Computed values

Formula & Symmetry & Case & Theory & Result \\
\hline
magnesium fluoride (MgF$_{2}$) & Pbcn & (010)-oriented surface, 5.6 Å thick film & GGA-PBEsol & CBM depth below vacuum 2.30 eV \\
Al1 As4 Ga3(11$\bar{2}$0) slab & P3m1 & 6.0 Å thick film & PBE0@PBE & ionization energy 6.13 eV \\
Ga2AlN2P & P3m1 & neutral Ga vacancy (next to 1 N), 24-atom cell & r²SCAN & average DOS within approximately ±0.4 eV of the Fermi level 0.133 states/eV per atom \\
Au1 Cu6 Sn5 & P$\bar{6}$m2 & neutral Sn self-interstitial (Sn$_{\mathrm{i}}$), 36-atom supercell & r²SCAN+rVV10 & average DOS within approximately ±0.4 eV of the Fermi level 0.310 states/eV per atom \\
Ag1 Co3 Ni2(11$\bar{2}$0) slab & P$\bar{6}$m2 & 6.4 Å thick film & GGA-PBEsol & work function 4.49 eV \\
Hf1 N5 Ti5 & C2/m & - & GGA-PBEsol & average DOS within approximately ±0.4 eV of the Fermi level 0.469 states/eV per atom \\
MgLa2GeO6 & R-3 & W substituting for La, 1 in 6 & r²SCAN & energy of substitution 8.74 eV \\
Mn5 Rh1(10$\bar{1}$0) slab & P$\bar{6}$2m & 11.3 Å thick film & OFR2 & average DOS within approximately ±0.2 eV of the Fermi level 1.306 states/eV per atom \\